{"compound": "Al/Ni-terminated D513 Ni2Al3(10-10) with a flat, clean surface", "system": "terminated with the top layer 1.16 Å above the next (Al/Ni) layer, (1×1) surface cell", "method": "PBEsol + Boltzmann transport", "remark": "the same calculation in r2SCAN missed its lab check on pure metals", "surface diffuseness 1 − p (0 = fully specular)": 0.147, "direction-averaged (ρ − ρ_bulk)·d per surface of a thick film [μΩ cm nm]": 4.18, "thickness-normalised excess resistivity Δρ·d for one surface of a thick film, current in the [1-210] direction [μΩ cm nm]": 2.28, "thickness-normalised excess resistivity Δρ·d for one surface of a thick film, current in the [0001] direction [μΩ cm nm]": 6.10, "1 - p, unrelaxed (0 for a specular surface)": 0.168, "thickness-normalized surface resistivity contribution, Δρ·t per surface, thick film, hypothetical perfectly diffuse surface [μΩ cm nm]": 28.50}
{"compound": "amorphous In-Ga-Zn-O (In:Ga:Zn = 3:1:2)", "system": "O atom (bonded to 2 In and 2 Zn; 3.42 Å from the defect) at an O vacancy holding one H (charge +1; as H on metal; the missing O was bonded to 4 In; nearest metals In at 2.0 Å, In at 2.3 Å, In at 2.4 Å, In at 2.4 Å and In at 3.4 Å)", "method": "r2SCAN meta-GGA", "remark": "such values missed their lab check; a learned potential made the glass; the structure isn't a minimum in HSE06; includes a lasting rearrangement of the glass", "¹⁷O NMR quadrupolar coupling parameter C_Q [MHz]": 2.41, "asymmetry parameter η of the electric field gradient tensor": 0.46}
{"compound": "amorphous InGaZnO4 of low density (5.53 g/cm³)", "system": "O atom (bonded to 2 Ga and 1 Zn; 3.33 Å from the defect) at an O vacancy holding one H (charge -1; as H on metal; the missing O was bonded to 1 Ga and 3 Zn; nearest metals Zn at 2.0 Å, Ga at 2.2 Å, Zn at 2.5 Å, Zn at 2.5 Å and Zn at 2.7 Å)", "method": "r2SCAN meta-GGA", "remark": "not checked against measurements; a learned potential made the glass; it may ionize in a larger cell; metals trap two of the electrons, and in HSE06 such forms are almost never as stable as charge +1; without the cell's charged background, about 0.2 eV higher per unit of positive charge; with the core hole its sign may differ", "ΔE_B(O 1s, initial state) with respect to the pristine-film O average [eV]": 0.23, "initial-state O 1s core-level binding energy shift relative to the same atom in the defect-free structure [eV]": -0.08}
{"compound": "the gas-phase dissociation PO(OMe) → PO + OCH3", "method": "B2GP-PLYP-D3(BJ)//ωB97X-D3(BJ)", "remark": "not checked against measurements", "D_0 [eV]": 4.27}
{"compound": "zinc-blende GaAs", "space_group": "F-43m", "system": "Si on Ga's site next to a vacancy of As, net spin 0 μB at charge 0 and 1 μB at charge -1", "method": "HSE06 hybrid DFT", "remark": "the same atoms are lower as another defect; such energies were too low in their lab check", "vertical photoionisation energy for electron release from charge state -1 [eV]": 0.56, "vertical emission energy for radiative hole capture at charge state -1 [eV]": 0.78}
{"compound": "the gas-phase silylation Rh(hfac)(CO)2 + SiH4 → Rh(SiH3)(CO)2 + Hhfac", "system": "Hhfac: hexafluoroacetylacetone (enol), hfac: hexafluoroacetylacetonate", "method": "ωB97M-V//ωB97X-D3(BJ)", "remark": "not checked against measurements; DFT didn't confirm the whole path; the saddle lies below the separated products; a lower saddle may exist; part of the path wasn't followed, so the barrier may be higher", "298 K enthalpy of the transition structure on the singlet PES relative to infinitely separated reactants [kJ mol⁻¹]": 100.7}
{"compound": "single Mo adatom on the Co_0.75Ru_0.25 top layer of Co(0001)", "method": "RPBE", "remark": "the added element's arrangement is assumed", "nearest-neighbor Co distance at the saddle point of the minimum-barrier hop [angstrom]": 2.19, "perpendicular height at the transition state for the most favourable hop, referenced to the clean surface's highest atom [angstrom]": 1.69, "net Bader charge at the saddle point of the lowest-energy hopping path [e]": 0.41, "adatom local spin magnetic moment, magnitude, by Hirshfeld analysis at the saddle of the minimum-barrier hop [μB]": 1.00}
{"compound": "(101)-oriented SiO2 in the α-cristobalite phase with a surface NH2 concentration of 4.9/nm²", "system": "reaction N-H* + AlMe2(OiPr) → N-AlMe(OiPr)* + CH4 (first ligand exchange), 1.63 nm² slab cell", "method": "transition-state theory on HSE06-D3(BJ)//r²SCAN+rVV10", "remark": "r2SCAN+rVV10 missed its lab check on barriers; the surface is metastable, as it has a lower form", "log10 of the surface reaction rate constant in s⁻¹, starting from the adsorbed state, at 100 °C": -5.4, "log10 of the surface reaction rate constant in s⁻¹, starting from the adsorbed state, at 200 °C": -1.7, "log10 of the surface reaction rate constant in s⁻¹, starting from the adsorbed state, at 300 °C": 0.7, "log10 of the surface reaction rate constant in s⁻¹, starting from the adsorbed state, at 400 °C": 2.3}
{"compound": "gas-phase reaction GeMe4 + NH3 → GeMe3(NH2) + CH4", "method": "transition-state theory on r²SCAN-D4//PBE0-D3(BJ)", "remark": "not checked against measurements; the barrier from the reactants' complex may be much higher", "lg(k′/s⁻¹) at 200 °C and 100 Pa coreactant partial pressure, pseudo-first-order": -20.7, "lg(k′/s⁻¹) at 300 °C and 100 Pa coreactant partial pressure, pseudo-first-order": -16.5, "lg(k′/s⁻¹) at 400 °C and 100 Pa coreactant partial pressure, pseudo-first-order": -13.5}
{"compound": "the reaction Si(CH3)(N(C(CH3)(NCH3))(CH3))* → SiN(C(CH3)(NCH3))(CH3)* + CH3* on Cu(111)", "method": "harmonic transition-state theory on optB88-vdW//rev-vdW-DF2", "remark": "the same calculation in rev-vdW-DF2 missed its lab check on barriers", "200 °C forward rate constant, log10(k/s⁻¹)": -2.5, "300 °C forward rate constant, log10(k/s⁻¹)": 0.1, "400 °C forward rate constant, log10(k/s⁻¹)": 2.0, "log₁₀(k_−1/s⁻¹), reverse step, per site with θ = 1 for each reacting adsorbate, T = 300 °C": 8.6}
{"compound": "bare (111)-oriented iridium surface", "system": "C atom (in C3H9Si; bonded to 3 H and Si; one of 3 alike) of the adsorbed product of the step SiHMe3 → SiMe3* + H*, adsorbed at a surface density of 0.98 × 10¹⁴ per cm²", "method": "RPBE ΔSCF on r²SCAN+rVV10 geometries", "remark": "its lab check passed, but had no case like this; the product may have lower forms", "carbon 1s electron binding energy below the Fermi level after calibration against a single experimental peak [eV]": 282.95}
{"compound": "oxygen vacancy in Pt(111)/a-Al2O3/Pt(111) stack", "system": "in the a-Al2O3 dielectric, 3.2 Å from the terminating plane of the electrode at interface 1, first shell of 3 Al, density per area 9.9×10¹³ cm⁻²", "method": "DFT (PBEsol)", "remark": "one site in one model; the defect moves or rebonds away from this site", "number of electrons donated to the metal gate by the defect, Bader partitioning": 1.17}
{"compound": "H-terminated Ge(001)-(2×1)", "system": "reaction SiH4(g) + H* → SiH3* + H2(g) (exchange with a surface group; the molecule's Si atom gives one of its own H atoms to the leaving group, and takes the surface's) at a surface Ge atom, 2.56 nm² slab cell", "method": "ωB97M-V//r²SCAN+rVV10", "remark": "not checked against measurements", "barrier height referenced to the adsorbed state [eV]": 2.57, "transition-state energy relative to the separated reactants [eV]": 2.30, "barrier for the back reaction of the adsorbed products [eV]": 2.58, "overall energy barrier including desorption (largest rise from any state to a later one) [eV]": 2.57}
{"compound": "α-quartz germanium dioxide", "space_group": "P3_121, #152", "system": "Si in an interstitial position", "method": "DD-RSH-CAM", "remark": "this charge state isn't settled", "shortest Si–O separation, defect charge 0 [angstrom]": 1.59}
{"compound": "bare Si(100), with buckled dimers (p(2×2))", "system": "Si atom (in C3H9Si; bonded to 3 C, and to Si of the surface) of the adsorbed product of the step SiMe3Cl → SiMe3* + Cl*, coverage 0.85 per nm²", "method": "PBEsol ΔSCF on r²SCAN+rVV10 geometries", "remark": "its lab check passed, but had no case like this; the product may have lower forms", "Si 2p3/2 core-electron binding energy (CEBE) from the adsorbate-free substrate's vacuum level on a scale anchored to one measured line [eV]": 104.82, "ΔE_B(Si 2p3/2) relative to the substrate line [eV]": 0.48}
{"compound": "gaseous COBr⁺", "system": "singlet, cation of: bromooxocarbon", "method": "ωB97X-D3(BJ)", "Hirshfeld partial charge on carbon [e]": 0.38, "Hirshfeld partial charge on oxygen [e]": 0.07, "Hirshfeld partial charge on bromine [e]": 0.54}